Calculated properties

formula, case, functional, remark, mean anion–cation relative displacement [Å], mean effective charge of an anion over its switching displacement [e]
"wurtzite Al0.75Sc0.25N doped with Zr (6.25% of cation sites), charge-compensated by cation vacancies (2.08% of cation sites)", "(0001) film at -1% biaxial strain, one quasi-random Al32Sc12Zr3N48 cell, uniform polarization reversal through the layered hexagonal structure", r2SCAN+rVV10, -, 1.028, -2.99
Hf0.5Zr0.5O2 in space group Pca2₁ (No. 29), "(101) film at -3% biaxial strain, one quasi-random Hf16Zr16O64 cell, uniform polarization reversal with the polar and spacer layers swapping roles", r2SCAN+rVV10, -, 0.614, -1.98
"barium-doped Hf0.5Zr0.5O2 in the polar Pca2_1 phase, Ba on 3.12% of cation sites with compensating V_O on 1.56% of O sites", "(111) film at +2% biaxial strain, one quasi-random Zr16Hf15BaO63 cell, uniform polarization reversal with oxygen crossing the cation planes, through Pbcm", r2SCAN+rVV10, -, 0.730, -2.04
"Si,Sn-codoped polar orthorhombic HfO2 (Pca2₁) with 3.12% Si and 3.12% Sn on the cation sites", "stress-free, one quasi-random Hf30SiSnO64 cell, uniform polarization reversal with the polar and spacer layers swapping roles", r2SCAN+rVV10, -, 0.510, -1.92
"wurtzite Al0.75Sc0.25N alloyed with Zn and Si at 4.17% and 4.17% of the cation sites, respectively", "stress-free, one quasi-random Al32Sc12Si2Zn2N48 cell, uniform polarization reversal through the layered hexagonal structure", r2SCAN+rVV10, -, 1.093, -3.01
ZrO2 in space group Pca2₁ (No. 29), "(101) film at +2% biaxial strain, uniform polarization reversal through the tetragonal structure", r2SCAN+rVV10, -, 0.528, -1.95
"beryllium-doped Hf0.5Zr0.5O2 in the polar Pca2_1 phase, Be on 3.12% of cation sites with compensating V_O on 1.56% of O sites", "(111) film at -2% biaxial strain, one quasi-random Zr16Hf15BeO63 cell, uniform polarization reversal through the tetragonal structure", r2SCAN+rVV10, the tetragonal structure is distorted, 0.481, -1.97
"wurtzite GaN alloyed with Sr and Zr at 4.17% and 4.17% of the cation sites, respectively", "stress-free, one quasi-random Ga44Sr2Zr2N48 cell, uniform polarization reversal through the layered hexagonal structure", r2SCAN+rVV10, -, 1.267, -2.98
"scandium-doped HfO2 in the polar Pca2_1 phase, Sc on 6.25% of cation sites with compensating V_O on 1.56% of O sites", "(111) film at +1% biaxial strain, one quasi-random Hf30Sc2O63 cell, uniform polarization reversal through the tetragonal structure", r2SCAN+rVV10, the tetragonal structure is distorted, 0.527, -1.94
"Si,Ti-codoped polar orthorhombic ZrO2 (Pca2₁) with 3.12% Si and 3.12% Ti on the cation sites", "stress-free, one quasi-random Zr30SiTiO64 cell, uniform polarization reversal with oxygen crossing the cation planes, through Pbcm", r2SCAN+rVV10, the polar phase is strongly distorted, 0.821, -2.02